Formula & System & Theory & Remark & Result \\
\hline
Ta at the Σ9 symmetric tilt GB in bcc Mo with boundary plane (114) and tilt axis [1-10] & solute in place of Mo, solute density per area 1.19 nm⁻² & LAK + Landauer transport & the same calculation in r2SCAN missed its lab check on pure metals' clean boundaries; may not be converged & specific resistance added to the clean boundary's -0.028 fΩ m²; specific resistance 0.931 fΩ m²; mean electron reflection probability 52.4 %; Landauer conductance per area 0.5632 ×10¹⁵ S/m² \\
Al at the Σ11 (113)[1-10] symmetric tilt grain boundary in fcc Rh & solute in place of Rh, solute density per area 8.35 nm⁻² & r²SCAN + Landauer transport & this method missed its lab check on pure metals' clean boundaries; may not be converged & specific resistance added to the clean boundary's 0.426 fΩ m²; specific resistance 0.620 fΩ m²; mean electron reflection probability 59.3 %; Landauer conductance per area 0.9573 ×10¹⁵ S/m² \\
interstitial C at the (8 -9 1 5)/(4 -3 -1 -15) asymmetric grain boundary (86°) of hcp Ru & site ranked 2 of 84 by stability with a machine-learned interatomic potential (1 = most stable), 0.97 solute atoms/nm² & PBEsol + Landauer transport & the same calculation in r2SCAN missed its lab check on pure metals' clean boundaries & specific resistance added to the clean boundary's -0.003 fΩ m²; specific resistance 0.813 fΩ m²; mean electron reflection probability (incident from the (8 -9 1 5) grain) 54.1 %; mean electron reflection probability (incident from the (4 -3 -1 -15) grain) 60.0 %; Landauer conductance per area 0.7015 ×10¹⁵ S/m² \\
Si substituting for Al at the Σ3 (111)[1-10] symmetric tilt grain boundary in CsCl-type RuAl & solute coverage 3.24 atoms/nm² & r²SCAN + Landauer transport & this method missed its lab check on pure metals' clean boundaries; the solute hardly binds there; the solute's site lies off the boundary plane; may not be converged & specific resistance added to the clean boundary's -0.1 fΩ m²; specific resistance 1.40 fΩ m²; mean electron reflection probability 66.0 %; Landauer conductance per area 0.4715 ×10¹⁵ S/m² \\
S in the Σ = 5 (210) symmetric tilt boundary of fcc Cu, tilt axis [001] & solute in place of Cu, solute density per area 7.0 nm⁻² & r²SCAN + Landauer transport & this method missed its lab check on pure metals' clean boundaries; the solute changed the boundary's structure & specific resistance added to the clean boundary's 0.732 fΩ m²; specific resistance 0.874 fΩ m²; mean electron reflection probability 50.3 %; Landauer conductance per area 0.5754 ×10¹⁵ S/m² \\
Ti substituting for Al at the Σ3 (112)[1-10] symmetric tilt grain boundary in CsCl-type NiAl & solute coverage 4.98 atoms/nm² & LAK + Landauer transport & the same calculation in r2SCAN missed its lab check on pure metals' clean boundaries; may not be converged & specific resistance added to the clean boundary's 0.467 fΩ m²; specific resistance 0.773 fΩ m²; mean electron reflection probability 44.7 %; Landauer conductance per area 0.5783 ×10¹⁵ S/m² \\
Ta at the Σ11 (113)[1-10] symmetric tilt grain boundary in fcc Ir & substituting for Ir, 2.72 solute atoms per nm² & PBEsol+SOC + Landauer transport & the same calculation in r2SCAN missed its lab check on pure metals' clean boundaries; may not be converged & specific resistance added to the clean boundary's 0.154 fΩ m²; specific resistance 0.482 fΩ m²; mean electron reflection probability 48.3 %; Landauer conductance per area 1.001 ×10¹⁵ S/m² \\